Calculated properties

Formula	Case	Functional	Remark	Binding energy (positive if bound) relative to 2 separate atoms of interstitial F 4.8 Å into the amorphous SiO<sub>2</sub>, Fermi level at the CBM of amorphous HfO<sub>2</sub> [eV]
defect complex V_O + 2 F near the heterointerface of an amorphous HfO<sub>2</sub> film on amorphous SiO<sub>2</sub>	0.3 Å into the a-HfO<sub>2</sub> from interface 1	HSE06	one site in one model; not checked against measurements	0.77